ωB97M-V//ωB97X-D3(BJ) gives the gas-phase dissociative ionization e⁻ + SiH3(SMe) → SiH2(SMe)⁺ + H + 2 e⁻ (remark: not checked against measurements) a thermochemical threshold at 0 K of 10.68 eV.
PBE0-D3(BJ)//ωB97X-D3(BJ) gives the gas-phase dissociative electron attachment e⁻ + GeCl2(NMe3) → GeCl(NMe3)⁻ (as loosely held pieces) + Cl (remark: not checked against measurements) a thermochemical threshold at 0 K of 3.68 eV.
CCSD(T)//ωB97X-D3(BJ) gives the CH2C(O)OH + H⁻ channel of DEA to gaseous AcOH (parent molecule: acetic acid) (remark: not checked against measurements) a thermochemical threshold at 0 K of 3.48 eV.
ωB97M-V//ωB97X-D3(BJ) predicts that the gas-phase ion-pair formation e⁻ + ZrCl3(NEt2) → ZrCl2(NEt2)⁺ (rearranged) + Cl⁻ + e⁻ (remark: not checked against measurements) has a thermochemical threshold at 0 K of 7.93 eV.
B2GP-PLYP-D3(BJ)//ωB97X-D3(BJ) gives the gas-phase dissociative electron attachment e⁻ + AlF3(SMe2) → AlF2(SMe2)⁻ (as loosely held pieces) + F (remark: not checked against measurements) a thermochemical threshold at 0 K of 5.68 eV.
CCSD(T)//ωB97X-D3(BJ) predicts that the gas-phase ion-pair formation e⁻ + Al(nPr)Cl → Al(nPr)⁺ + Cl⁻ + e⁻ (remark: not checked against measurements) has a thermochemical threshold at 0 K of 7.55 eV.
B2GP-PLYP-D3(BJ)//ωB97X-D3(BJ) gives the gas-phase dissociative ionization e⁻ + TaCl4(OSiMe3) → TaCl3(OSiMe3)⁺ + Cl + 2 e⁻ (remark: not checked against measurements) a thermochemical threshold at 0 K of 10.10 eV.
ωB97M-V//ωB97X-D3(BJ) gives the gas-phase ion-pair formation e⁻ + SiCpCl → SiCl⁺ + Cp⁻ + e⁻ (remark: not checked against measurements) a thermochemical threshold at 0 K of 8.57 eV.
B2GP-PLYP-D3(BJ)//ωB97X-D3(BJ) gives the gas-phase dissociative ionization e⁻ + ZnCl(O2CH) → ZnCl + O2CH⁺ (rearranged) + 2 e⁻ (remark: not checked against measurements) a thermochemical threshold at 0 K of 11.88 eV.
ωB97M-V//ωB97X-D3(BJ) predicts that the gas-phase dissociative electron attachment e⁻ + SiCpCl3 → SiCpCl2⁻ + Cl (remark: not checked against measurements) has a thermochemical threshold at 0 K of 2.10 eV.
CCSD(T)//ωB97X-D3(BJ) predicts that dissociative electron ionisation of an isolated SiH3O molecule into Si(O)H2⁺, atomic hydrogen and 2 outgoing electrons (parent molecule: siloxy radical) (remark: not checked against measurements) has a thermochemical threshold at 0 K of 11.79 eV.
B2GP-PLYP-D3(BJ)//ωB97X-D3(BJ) gives the gas-phase EI fragmentation pathway BHBr2 + e⁻ → BHBr + Br⁺ + 2e⁻ (remark: not checked against measurements) a thermochemical threshold at 0 K of 16.01 eV.
B2GP-PLYP-D3(BJ)//ωB97X-D3(BJ) predicts that the gas-phase ion-pair formation e⁻ + NiCp(OH) → NiCp⁺ + OH⁻ + e⁻ (remark: not checked against measurements) has a thermochemical threshold at 0 K of 9.14 eV.
r2SCAN-D4//ωB97X-D3(BJ) predicts that the YH2 + H⁻ channel of DEA to gaseous YH3 (remark: not checked against measurements) has a thermochemical threshold at 0 K of 2.25 eV.
r2SCAN-D4//ωB97X-D3(BJ) predicts that the gas-phase dissociative electron attachment e⁻ + PHMe2 → PMe2 + H⁻ (remark: not checked against measurements) has a thermochemical threshold at 0 K of 2.54 eV.
r2SCAN-D4//ωB97X-D3(BJ) gives the gas-phase EI fragmentation pathway ScHCl2 + e⁻ → ScHCl + Cl⁺ + 2e⁻ (remark: not checked against measurements) a thermochemical threshold at 0 K of 18.29 eV.
ωB97M-V//ωB97X-D3(BJ) predicts that the gas-phase dissociative ionization e⁻ + TaF5(py) → TaF5⁺ + pyridine + 2 e⁻ (py: pyridine) (remark: not checked against measurements) has a thermochemical threshold at 0 K of 14.83 eV.
r2SCAN-D4//ωB97X-D3(BJ) gives the gas-phase dissociative ionization e⁻ + AlMe3(AsH3) → AlMe3⁺ + AsH3 + 2 e⁻ (remark: not checked against measurements) a thermochemical threshold at 0 K of 9.00 eV.
PBE0-D3(BJ)//ωB97X-D3(BJ) gives dissociative electron capture by B(NCO)3 in the gas phase giving B(NCO)2 + NCO⁻ (remark: not checked against measurements) a thermochemical threshold at 0 K of 2.13 eV.
CCSD(T)//ωB97X-D3(BJ) gives the gas-phase dissociative ionization e⁻ + In(MeCp) → In + MeCp⁺ + 2 e⁻ (remark: not checked against measurements; a ground state's spin is unsure) a thermochemical threshold at 0 K of 11.23 eV.
r2SCAN-D4//ωB97X-D3(BJ) predicts that the gas-phase ion-pair formation e⁻ + FeCpH → FeCp⁺ + H⁻ + e⁻ (remark: not checked against measurements) has a thermochemical threshold at 0 K of 9.08 eV.
ωB97M-V//ωB97X-D3(BJ) predicts that the gas-phase ion-pair dissociation e⁻ + CCl2I2 → CCl2I⁺ + I⁻ + e⁻ (remark: not checked against measurements) has a thermochemical threshold at 0 K of 6.41 eV.
B2GP-PLYP-D3(BJ)//ωB97X-D3(BJ) gives the gas-phase dissociative electron attachment e⁻ + NiI2 → NiI + I⁻ (remark: not checked against measurements) a thermochemical threshold at 0 K of -1.05 eV.
CCSD(T)//ωB97X-D3(BJ) gives dissociative electron ionisation of an isolated CHF2CF2CH2F molecule into CHF2CF2CHF⁺, atomic hydrogen and 2 outgoing electrons (parent molecule: 1,1,2,2,3-pentafluoropropane) a thermochemical threshold at 0 K of 13.57 eV.
r2SCAN-D4//ωB97X-D3(BJ) predicts that the gas-phase dissociative ionization e⁻ + InMe(iPr) → In(iPr)⁺ + CH3 + 2 e⁻ (remark: not checked against measurements) has a thermochemical threshold at 0 K of 7.60 eV.
ωB97M-V//ωB97X-D3(BJ) gives the gas-phase EI fragmentation pathway AsHBr + e⁻ → AsH + Br⁺ + 2e⁻ (remark: not checked against measurements) a thermochemical threshold at 0 K of 14.26 eV.
B2GP-PLYP-D3(BJ)//ωB97X-D3(BJ) gives the gas-phase dissociative ionization e⁻ + CClBr2 → CBr2 + Cl⁺ + 2 e⁻ (remark: not checked against measurements) a thermochemical threshold at 0 K of 15.86 eV.
CCSD(T)//ωB97X-D3(BJ) gives the gas-phase dissociative electron attachment e⁻ + CF3CH=CF2 → CF2CHCF2⁻ + F (parent molecule: 1,1,3,3,3-pentafluoropropene) (remark: not checked against measurements) a thermochemical threshold at 0 K of 4.05 eV.
PBE0-D3(BJ)//ωB97X-D3(BJ) gives the gas-phase EI fragmentation pathway AsF5 + e⁻ → AsF4 + F⁺ + 2e⁻ (remark: not checked against measurements) a thermochemical threshold at 0 K of 21.51 eV.
r2SCAN-D4//ωB97X-D3(BJ) gives the gas-phase ion-pair formation e⁻ + GeMe2(OH)2 → GeMe(OH)2⁺ + CH3⁻ + e⁻ (remark: not checked against measurements) a thermochemical threshold at 0 K of 10.28 eV.
B2GP-PLYP-D3(BJ)//ωB97X-D3(BJ) gives dissociative electron ionisation of an isolated SI2 molecule into SI⁺, atomic iodine and 2 outgoing electrons (remark: not checked against measurements) a thermochemical threshold at 0 K of 10.48 eV.
PBE0-D3(BJ)//ωB97X-D3(BJ) gives the gas-phase ion-pair dissociation e⁻ + GaCl(OH)2 → Ga(OH)2⁺ + Cl⁻ + e⁻ (remark: not checked against measurements) a thermochemical threshold at 0 K of 8.50 eV.